DFT results

surface dissociation step HfI₂* + * → HfI* + I* on Hf/N-terminated HfN(100) by rev-vdW-DF2 (remark: the saddle has no imaginary mode on a rigid slab) → d_TS(Hf-I), breaking bond 4.31 Å, net QTAIM charge on the adsorbate in the transition state -0.58 e, change in forward activation energy on including zero-point energy -0.01 eV